compound; space group; case; functional; remark; result
In6WO12; R-3; +1.5% biaxial strain in the (11-20) plane, other dimensions held; PET-MAD-S 1.6 (machine-learned potential); -; "energy relative to the unstrained cell 6.489 meV/atom; mean in-plane stress, positive in tension 5.434 GPa"
Hf₂Ge; I4/mcm, No. 140; -1.6% (110) biaxial strain; HSE06; doubtful; energy relative to the unstrained cell 8.986 meV/atom
Mg₃Cd₂S₃Se₂; Imm2, No. 44; +0.8% (010) biaxial strain; r2SCAN; -; "energy relative to the unstrained cell 0.783 meV/atom; mean in-plane stress, positive in tension 0.704 GPa"
BiAuTe; C2/c, No. 15; +1.6% (001) biaxial strain; PET-MAD-S 1.6+D3(BJ) (machine-learned potential); doubtful: it relaxed to a cell whose proportions differ from the given one's by over 8%; "energy relative to the unstrained cell 3.221 meV/atom; mean in-plane stress, positive in tension 1.114 GPa"
In₄PtIrBa₂; Amm2, No. 38; -1% axial strain in the [010] direction; PET-OMat-S (machine-learned potential); -; "energy relative to the unstrained cell 0.327 meV/atom; uniaxial stress, positive in tension -0.426 GPa"
SnO₂; Fd-3m, No. 227; -3.6% strain along [110], no Poisson relaxation; PBEsol; -; "energy relative to the unstrained cell 11.28 meV/atom; uniaxial stress, positive in tension -6.644 GPa"
MoW₂; Cmcm, No. 63; +0.8% (001) biaxial strain; EAM (force field); -; "energy relative to the unstrained cell 3.210 meV/atom; mean in-plane stress, positive in tension 3.984 GPa"
Au₅Ti₃; P4/mmm, No. 123; [001]–[100] shear strain: +0.75%; PBEsol; -; "energy relative to the unstrained cell 0.205 meV/atom; shear stress 0.545 GPa"
Rh₄Cr; I4/m, No. 87; -2% (001) biaxial strain; MACE-MPA-0 (machine-learned potential); -; "energy relative to the unstrained cell 14.74 meV/atom; mean in-plane stress, positive in tension -8.879 GPa"
RuYPO; P4/nmm, No. 129; +1% (001) biaxial strain; SevenNet-0 (machine-learned potential); -; "energy relative to the unstrained cell 2.912 meV/atom; mean in-plane stress, positive in tension 2.945 GPa"
GaPd₆Ba₂As; R-3m, No. 166; -0.5% axial strain in the [0001] direction; HSE06; -; "energy relative to the unstrained cell 0.111 meV/atom; uniaxial stress, positive in tension -0.292 GPa"
Cu₃AlPt₂TaTi; Pmm2, No. 25; -2% (001) biaxial strain; MACE-MPA-0 (machine-learned potential); -; "energy relative to the unstrained cell 6.085 meV/atom; mean in-plane stress, positive in tension -3.485 GPa"
Y3Cu4Ge4; Immm; +3% uniaxial strain along [001]; PET-OMat-S (machine-learned potential); -; "energy relative to the unstrained cell 8.233 meV/atom; uniaxial stress, positive in tension 4.829 GPa"
Sn₄Ti₆Zr; R-3m, No. 166; +1% (0001) biaxial strain; PET-MAD-S 1.6 (machine-learned potential); -; "energy relative to the unstrained cell 2.732 meV/atom; mean in-plane stress, positive in tension 2.217 GPa"
AlGa₄Sb₅; Cm, No. 8; +0.8% (11-20) biaxial strain; LDA; -; "energy relative to the unstrained cell 1.353 meV/atom; mean in-plane stress, positive in tension 0.952 GPa"
Sc5SiSeS3; Cm; -3.6% biaxial strain in the (010) plane, other dimensions held; PET-OMat-S (machine-learned potential); -; "energy relative to the unstrained cell 40.52 meV/atom; mean in-plane stress, positive in tension -10.58 GPa"